Computed values

Q: What does LAK on r2SCAN geometries give for a Ga atom (bonded to 4 O at 1.82 to 1.87 Å) in InGaZnO4 (amorphous, low density, 5.53 g/cm³) (defect-free, quenched sample 5) (remark: such values missed their lab check; a learned potential made the glass)?
A: The quadrupole coupling C_Q of ⁷¹Ga is 18.0 MHz.

Q: What does rev-vdW-DF2//r2SCAN+rVV10 give for the reaction O-H* + BuCN → O-(BuCN·H)* (BuCN = pentanenitrile) on methylated a-SiO2 (SiOCH model) with 2.8 Si-CH3 and 1.4 OH per nm² (1.45 nm² cell) (remark: not checked against measurements; one patch of a glass that a learned potential made; the slab may have a lower form)?
A: The reaction energy (from the separated reactants to the adsorbed products, with the surface annealed) is -0.66 eV.

Task: estimate the DD-RSH-CAM result for interstitial Ti in α-Al2O3 (R-3c) (remark: a lower state may be missing; the guest may have taken a host atom's site; this method missed its lab check on levels).
Answer: emission width at 300 K (electron capture at charge +4) 0.91 eV

Q: What does RPBE//rev-vdW-DF2 give for cyclo[C(CH2CH3)CH2CH2CH2CH2CH]* → cyclo[C(CH2CH3)CH2CH2CH2CHCH]* + H* on Ru(10-15)?
A: The activation barrier from the adsorbed reactant is 0.10 eV and the energy of the transition state relative to the gas-phase reactant is -0.24 eV.

Task: estimate the DD-PBE0 on HSE06 geometries result for a substitutional Al impurity adjacent to an interstitial Ni atom (Al(Si)–Ni(i)) in diamond cubic Si (charge 0, spin 1/2, about Cs symmetry, nucleus: Si with 4 Si at 2.34 to 2.45 Å and 1 Ni at 2.38 Å, 2.38 Å from the atom with the most spin, mean of 2 alike).
Answer: net spin on the atom (in its Voronoi cell) 0.007 electrons

Q: What does rev-vdW-DF2//r2SCAN+rVV10 give for the reaction Hf* + F* + Hhfac(g) → Hf(hfac)* + HF(g) at a top Hf atom (originally bonded to already come out onto the surface, 6.3 Å from its site, and has 6 F) on surface-fluorinated monoclinic HfO2(-111) (F coverage: 18.3 atoms/nm²) (in a rebuilt form of the surface, 1.31 nm² cell) (remark: not checked against measurements; the surface has many rebuilt forms, and lower ones may exist; the surface is metastable, as it has a lower form)?
A: The reaction energy of the ligand's uptake is -0.07 eV.

Q: What does r2SCAN-D4//rev-vdW-DF2 give for solid Ir(C15H27Si)(C6H10) (C15H27Si has SMILES Cc1c(C)c([Si](C)(C)C(C)(C)C)[c-](C)c1C, C6H10 has SMILES C=C(C)C(=C)C) (molecular crystal, space group P-1, 2 formula units per primitive cell, hypothetical packing copied from the Rh analogue) (remark: the same calculation in rev-vdW-DF2 missed its lab check on differences between like compounds)?
A: The static sublimation energy (no vibrations) is 113.9 kJ/mol, the sublimation enthalpy at 298 K (estimated as the static energy minus 2RT) is 108.9 kJ/mol and the D4 dispersion part of the static sublimation energy is 81.5 kJ/mol.

Q: What does r²SCAN give for an O atom (bonded to 1 In and 3 Zn; 3.89 Å from the defect) at an O vacancy (charge +2; the missing O was bonded to 1 In and 3 Zn; nearest metals Zn at 2.0 Å, Zn at 2.0 Å, Zn at 2.3 Å, In at 2.7 Å and In at 3.3 Å) in amorphous In-Zn oxide (In:Zn = 2:1) (remark: not checked against measurements; a learned potential made the glass; without the cell's charged background, about 0.2 eV higher per unit of positive charge; with the core hole its sign may differ)?
A: The initial-state O 1s binding-energy shift (relative to its element's mean in the defect-free film) is 0.06 eV and the initial-state O 1s binding-energy shift (relative to the same atom without the defect) is -0.11 eV.